{"compound": "MgAl6O10", "space_group": "Cm", "method": "a fit to the RPA's screening (on r²SCAN's bands)", "screening wave vector [Å⁻¹]": 1.44}
{"compound": "Hf4NbC5", "space_group": "R-3m", "method": "DFT-r2SCAN", "enthalpy of formation [eV/atom]": -1.0}